According to r2SCAN, a Zn atom (bonded to 4 O; to 5 O without the defect; 2.49 Å from the defect) at an O vacancy (charge +2; the missing O was bonded to 1 In, 1 Ga and 2 Zn; nearest metals In at 2.3 Å, Zn at 2.4 Å, Zn at 2.5 Å, Ga at 3.1 Å and Zn at 3.2 Å) in amorphous oxide with a metal composition of In:Ga:Zn = 4:1:1 (remark: not checked against measurements; a learned potential made the glass; includes a lasting rearrangement of the glass; without the cell's charged background, about 0.2 eV higher per unit of positive charge; with the core hole its sign may differ) has an initial-state zinc 1s core-electron binding energy minus its mean value in the film without defects of 0.38 eV and an initial-state Zn 1s core-level binding energy shift relative to the same atom in the defect-free structure of 0.08 eV.